Calculated properties

With r²SCAN with HSE06 band edges, we obtain for an interstitial Li atom in c-Zr₃N₄ (space group I4̄3d) (in equilibrium with the phases into which the crystal would decompose) an energy of defect formation with the Fermi level at the gap centre of 4.15 eV.

With r²SCAN with HSE06 band edges, we obtain for a Ta atom occupying a Mo lattice site in BaMo₄O₈(PO₄)₂ (space group I4̄2m) (in the growth that favours it most) an energy of defect formation with the Fermi level at the gap centre of 1.28 eV.

With r²SCAN+rVV10 with HSE06 band edges, we obtain for a Li atom occupying a Hg lattice site in HgZnTe₂ (space group P4̄m2) (in the growth that favours it most) an energy of defect formation with the Fermi level at the gap centre of 0.06 eV.

Calculations on a Sr self-interstitial in SrGeO₃ (space group P1̄) (in the growth that favours it most) with r²SCAN with HSE06 band edges (remark: further charges may be stable) yield an energy of defect formation with the Fermi level at the gap centre of 2.02 eV.